Simulation summary

crystal	case	theory	Bader charge of S (ground state) [e]	Bader charge of S (with the core hole, counting its charge) [e]	adsorbate's gain of Bader electrons with the core hole (which overstates the charge transfer)
hydroxylated α-cristobalite SiO2(101) (single silanols, 4.9 OH/nm²)	S atom (in a molecule with no bond to the surface; bonded to H and C; accepting an H bond from O) of intact adsorbed PhSH, surface concentration Γ = 0.61 nm⁻²	r2SCAN on r2SCAN+rVV10 geometries	0.07	-0.01	0.08